{"formula": "a-SiO₂ (4.1 OH/nm²)", "case": "reaction O-H* + MoCl5 → O-MoCl4* + HCl at a full inhibitor layer of (dimethylamino)trimethylsilane (bound by SiMe3(NMe2) + H* → SiC3H9* + C2H7N; 2.8 per nm²), less one molecule per cell,, 1.45 nm² cell, gas at 10 Pa", "xc": "transition-state theory on rev-vdW-DF2//r2SCAN+rVV10", "remark": "not checked against measurements; one patch of a glass that a learned potential made; the slab has a lower form; with estimated vibrations", "Arrhenius activation energy for reaction from the adsorbed state (400 °C) [eV]": 0.85, "log10(k/s⁻¹) from the adsorbed state at 400 °C": 5.7, "log10 of the reaction probability per surface collision at 400 °C": -7.6}